Calculations on a sheet of PtTe2 with PBEsol yield an ionisation energy of 4.76 eV.